{"compound": "amorphous SiO2 with 4.1×10¹⁴ OH/cm²", "system": "H2 adsorbed on a full inhibitor layer of dichlorodimethylsilane (bound by SiMe2Cl2 + H* → SiC2H6Cl* + HCl; 2.8 per nm²), 1.45 nm² cell, gas at 10 Pa", "method": "transition-state theory on r2SCAN+rVV10", "remark": "this method missed its lab check on layers' densities and losses; one patch of a glass that a learned potential made; the slab has a lower form", "log10 θ_mol,eq (fractional, non-reactive) at 250 °C": -7.7}
{"compound": "bare Cu(111)", "system": "bis(hexafluoroacetylacetonato)copper adsorbed on a full inhibitor layer of butanethiol (bound by BuSH → C4H9S* + ½ H2; 6.1 per nm²), less one molecule per cell,, 1.48 nm² cell, gas at 10 Pa", "method": "transition-state theory on optB88-vdW//r2SCAN+rVV10", "remark": "not checked against measurements; the adsorbed precursor is ionized, so this holds only at about one per cell; with estimated vibrations", "log10 θ_mol,eq (fractional, non-reactive) at 250 °C": -0.9}